PBEsol on HSE06 geometries run on alpha-alumina, Cu interstitial (Cu_{i}), charge +2, spin 1/2, about Ci symmetry, nucleus: Cu with 6 O at 1.93 to 2.06 Å and 2 Al at 2.25 Å, part of the defect and with the most spin (remark: transition-metal guests' couplings missed their lab check; much of the isotropic part may be the PAW potential's error; the orbital term is left out, and may be large) finished: ⁶³Cu isotropic hyperfine constant = -192 MHz
RPBE-D3//r2SCAN+rVV10 run on amorphous HfO2 bearing 6.7 OH per nm², with adsorbed XeF2, molecular adsorption, coverage 0.84 nm⁻² (remark: not checked against measurements; one small patch, and a learned potential made the glass; at best metastable, as a reacted form is lower in r2SCAN+rVV10) finished: E_ad (negative values indicate attraction to the surface) = -0.42 eV
r2SCAN+rVV10//rev-vdW-DF2 run on HCHO(ads) → HCO(ads) + H(ads) on the Ni(111) surface (remark: the same calculation in rev-vdW-DF2 missed its lab check) finished: activation energy from the adsorbed reactant = 0.41 eV, transition-state energy relative to the gas-phase reactant = -0.90 eV
RPBE run on SiO2 on strained Si0.75Ge0.25(001), lattice-matched in-plane to Si, Si dangling bond (backed by two Si and one Ge, a model of the Pb1 centre) near the interface, 1.0 Å into the Si0.75Ge0.25 from interface 1, total charge 0, reaction: Si• + HF → Si-F + H (remark: one path at one site in one model; an end point may not be fully relaxed; the path dips below its start; not checked against measurements) finished: IS energy referenced to the separated reactants, neutral dangling bond and gas-phase HF = 0.30 eV
r2SCAN+rVV10 run on polar orthorhombic (Pca21) ZrO2 with Si on 6.25% of the cation sites, (111) film at 0% biaxial strain, one quasi-random Zr30Si2O64 cell, lowest unconstrained path found for polarization reversal in 32 formula units finished: V/N_cation at the transition state = 33.80 Å3, calculated band gap E_g (at the transition state) = 4.50 eV
r2SCAN+rVV10 on r2SCAN geometries run on tetragonal titanium trialuminide (I4/mmm), (110) cleavage, D022 structure, cut between atomic planes 1.35 Å apart, with Al outermost on one side and Ti and Al on the other (remark: not checked against measurements; may depend on the slab's thickness; r2SCAN probably overstates the clean faces' magnetism) finished: relaxed work of separation W_sep in the 1×1 surface cell (both surfaces combined) = 3.75 J/m^2
LAK on r2SCAN geometries run on non-crystalline In-Ga oxide of metal composition In:Ga = 3:1, O atom (bonded to 3 In at 2.07 to 2.13 Å), sample 4, generated by quenching, no defect introduced (remark: such values missed their lab check; a learned potential made the glass) finished: ¹⁷O quadrupolar coupling constant C_Q = 5.38 MHz
r2SCAN + SOC run on cubic Zr3Al (Pm-3m) (remark: not checked against measurements) finished: S_F, summed over both spins = 20.9 Å⁻², ⟨v_F⟩ = 4.15 ×10⁵ m/s, electronic density of states at the Fermi energy, N(E_F) = 0.676 states/(eV atom)
ωB97M-V//ωB97X-D3(BJ) run on gaseous IF4⁺, cation of: iodine tetrafluoride finished: ground state multiplicity M = 1
r2SCAN+rVV10//rev-vdW-DF2 run on C2H4/NbSi2(10-12) (Si-terminated) (remark: the same calculation in rev-vdW-DF2 missed its lab check) finished: adsorption energy, with more negative values meaning stronger binding = -1.36 eV, reaction energy of formation from gaseous CH4 and gaseous H2 = 1.26 eV
TASK on r2SCAN geometries run on BAs (F-43m), antiphase boundary on (110), after sliding sideways from the ideal structure, under 3% tensile strain along the plane's normal, counting the work against that constant stress, repeated every 32 Å (remark: not checked against measurements) finished: calculated narrowing of the energy gap E_g = 0.096 eV, valence-band offset relative to the perfect crystal (positive when the edge is higher) = 0.021 eV, E_CBM − E_CBM(perfect crystal) = -0.075 eV
ωB97M-V//PBE0-D3(BJ) run on gaseous RuHCl2 finished: electronic ground-state spin multiplicity = 4
HISS run on O dangling bond (backed by one Si) near the interface of SiO2 on Si(001), 3.8 Å into the amorphous SiO2 from interface 1, total charge 0, reaction: O-H + H′2 → O-H′ + HH′ (remark: one path at one site in one model; the same calculation in HSE06 missed its lab check) finished: E_a,rev = 3.08 eV
r2SCAN run on non-crystalline Ga-Zn oxide of metal composition Ga:Zn = 2:1, O atom (bonded to 3 Ga; 3.75 Å from the defect) at interstitial H (charge +1; as a hydroxyl; nearest metals Ga at 2.4 Å, Zn at 2.5 Å, Zn at 2.5 Å, Ga at 2.7 Å and Ga at 2.8 Å) (remark: such values missed their lab check; a learned potential made the glass) finished: ¹⁷O quadrupolar coupling constant C_Q = 6.09 MHz, asymmetry parameter of the nuclear quadrupole interaction = 0.13
PBEsol run on cubic trimolybdenum silicide (Pm-3n), off-center substitutional Cl at the Mo site (remark: not checked against measurements) finished: formation energy relative to the most stable Cl site in the extreme Mo-rich limit, where a native defect has zero formation energy = 1.33 eV, formation energy relative to the most stable Cl site in the extreme Si-rich limit, where a native defect has zero formation energy = 0.00 eV, relative formation energy of Cl (most stable site = 0) at chemical potentials midway between the two limits = 0.00 eV
PBEsol ΔSCF on HSE06 geometries run on o-HfO2(100) on a-SiO2, Hf atom (bonded to 6 O at 2.00 to 2.21 Å; 1.2 Å into the orthorhombic HfO2 from the interface) in a stack (remark: atoms' shifts narrowly missed their lab check; one small model of the interface; the frozen core made Hf's shifts 21% too large in test molecules) finished: Hf 4f BE shift (vs. mean line inside orthorhombic HfO2) = -0.17 eV, initial-state part of the Hf 4f shift (relative to the mean line inside the orthorhombic HfO2) = -0.38 eV, final-state (screening) part of the Hf 4f shift (relative to the mean line inside the orthorhombic HfO2) = 0.21 eV
r2SCAN + Boltzmann transport with a constant mean free path run on Ir2ZnB2 (I4/mmm), r2SCAN structure (remark: this method missed its lab check; the bands' parts of the mean Hall coefficient nearly cancel, so unequal scattering could change even its sign; so anisotropic that a polycrystal's value can lie far from the mean) finished: effective carrier density derived from the magnitude of the averaged Hall coefficient at 295 K = 0.724 ×10²² cm⁻³, Hall mobility per nm of mean free path at 295 K = 2.37 cm² V⁻¹ s⁻¹
HSE06 run on wurtzite aluminum nitride (P63mc), N on the Al site (N_{Al}), net spin moment: 0 μB for charge 0, 1 μB for charge -1, metastable defect configuration for charge -1 finished: (0/−1) defect level above the top of the valence band = 3.03 eV, (0/−1) defect level below the bottom of the conduction band = 2.57 eV
r2SCAN run on 4H-silicon carbide (P63mc), N interstitial (N_{i}), 4H polytype, charge -1, C1 symmetry, atom: the defect's N, with 1 C and 3 Si as neighbours finished: largest wavenumber from the one-atom partial Hessian (rest of the lattice frozen) = 1113 cm^-1, single-atom vibrational frequency along the axis of intermediate stiffness with all other atoms frozen = 699 cm^-1, single-atom vibrational frequency in the softest direction with all other atoms frozen = 282 cm^-1
r2SCAN+rVV10 run on clean anatase-TiO2(101) slab, F atom (bonded to 2 Ti of the surface) of reacted F2 (split into 2 × F (on Ti)), adsorbed at a surface density of 0.86 × 10¹⁴ per cm² (remark: other products may be lower) finished: shortest F–Ti bond length to the surface = 1.97 Å, largest F(adsorbate)–Ti(surface) bond distance = 2.01 Å, z coordinate relative to the highest non-hydrogen atom of the slab without adsorbate = 0.1 Å
optB88-vdW//rev-vdW-DF2 run on reaction cyclo[C(CH3)CH2CH2CHCH]* → MeCpH* + H* on Sc/Si-terminated ScSi(010) (axes c < a < b), MeCpH: 1-methylcyclopentadiene (remark: the same calculation in rev-vdW-DF2 missed its lab check; the program warned about an electronic state; the barrier may be too low, as DFT didn't follow the whole path) finished: activation energy from the adsorbed reactant = 0.82 eV
B2GP-PLYP-D3(BJ)//ωB97X-D3(BJ) run on F-loss channel forming GeFCl2⁻ in DEA to gaseous GeF2Cl2 (remark: not checked against measurements) finished: E_th (thermochemical, 0 K) = 1.37 eV
ωB97M-V//ωB97X-D3(BJ) run on gas-phase H⁻ elimination from NH2I⁻ (a complex of weakly interacting fragments) to form NHI (remark: not checked against measurements) finished: dissociation energy D_0 = 4.81 eV
r2SCAN+rVV10 run on methylated a-SiO2 (SiOCH model) with 2.8 Si-CH3 and 1.4 OH per nm², reaction O-H* + SiMe2(nBu)(NMe2) → O-SiMe2(nBu)* + HNMe2 (SiMe2(nBu)(NMe2) = butyl(dimethylamino)dimethylsilane), A = 1.45 nm² per cell (remark: one patch of a glass that a learned potential made; the slab may have a lower form) finished: d_Si-O (new bond, product state) = 1.65 Å
r2SCAN-D4/SMD//B3LYP-D4 with no outer waters run on the aqueous equilibrium [GaF4(H2O)2]⁻ + F⁻ ⇌ [GaF5]²⁻ + 2 H2O (remark: the same calculation in ωB97M-V/SMD missed its lab check; the method's mean absolute error on like measurements is 8.8 log units) finished: common logarithm of the equilibrium binding constant at 25 °C = 12.6
B2GP-PLYP-D3(BJ)//ωB97X-D3(BJ) run on removal of H2O from gaseous GeCl2(OH2) to leave GeCl2 (remark: not checked against measurements) finished: BDE at 0 K = 0.51 eV
LDA run on TiO2 in the rutile structure with Al on 1 of the Ti sites and Cl on 1 of the O sites in 8 formula units, stress-free Cm structure, most stable atomic arrangement found, ideal rutile cell setting (a ≤ b) (remark: not checked against measurements) finished: a-axis lattice constant = 4.612 Å, b-axis lattice constant = 4.612 Å, length of lattice vector c = 2.941 Å, V_cell/Z = 31.23 Å3, maximum absolute deviation of the lattice angles α, β, γ from 90° = 3.2 degrees
PBEsol run on orthorhombic Hf0.5Zr0.5O2 MIM capacitor with (111)-oriented TiN electrodes, 5.6 added O atoms per nm² and one Ti replaced by La, in the interfacial atomic layer of the electrode at interface 1, 3 N and 3 O nearest neighbours, areal density 6.3×10¹³ cm⁻² (remark: one site in one model) finished: Q_Bader(La) = 1.36 e
HSE06 on r2SCAN+rVV10 geometries run on Pca2₁ ZrO2 with 6.25% Ba on cation sites, compensated by vacancies on 3.12% of O sites, (001) film, biaxial strain ε = +2%, one quasi-random cation arrangement in a Zr30Ba2O62 cell (remark: not checked against measurements) finished: calculated band gap E_g (counting any defect levels) = 5.11 eV
HSE06 run on β-gallium oxide, technetium substituting for gallium, in its lowest form at each charge (remark: not checked against measurements) finished: (+1/0) defect level above the top of the valence band = 3.54 eV, pressure coefficient of the energy separation from the VBM up to the (+1/0) level = 7 meV/GPa, pressure coefficient of E_C − ε(+1/0) = 39 meV/GPa
r2SCAN+rVV10 run on a free-standing (101) film of 5 cation layers cut from tetragonal (P42/nmc) Hf0.5Zr0.5O2, indexed on a 3.6 × 3.6 × 5.2 Å cell, Hf and Zr in alternate planes, with 1 H2O taken up on each face per 45 Å² cell (remark: not checked against measurements; sensitive to the arrangement of H) finished: average bond distance in metal layer 1 counting from the face with the higher vacuum energy = 2.124 Å, average bond distance in metal layer 2 counting from the face with the higher vacuum energy = 2.149 Å, average bond distance in metal layer 3 counting from the face with the higher vacuum energy = 2.152 Å, average bond distance in metal layer 4 counting from the face with the higher vacuum energy = 2.151 Å, average bond distance in metal layer 5 counting from the face with the higher vacuum energy = 2.125 Å
r2SCAN+rVV10 run on methyl-terminated OSG (SiCOH) with Me/Si ≈ 0.33 (Si30C10O55H30 cell), one CO2 molecule, site of lowest insertion energy in one supercell, nearest atom of the unperturbed glass 3 Å from its center, tightest contact O–H 2.72 Å, thermal motion neglected (remark: the glass is a bond-switching model) finished: maximum guest harmonic frequency in the frozen-host approximation = 2410 cm^-1, harmonic vibrational frequency of the guest's 2nd highest mode with the glass atoms frozen = 1350 cm^-1, rigid-host harmonic frequency ω of guest mode 3 (in descending order of frequency) = 640 cm^-1, ω_harm of the guest (4th highest mode, fixed host) = 630 cm^-1, ω_harm of the guest (5th highest mode, fixed host) = 100 cm^-1, ω_harm of the guest (6th highest mode, fixed host) = 80 cm^-1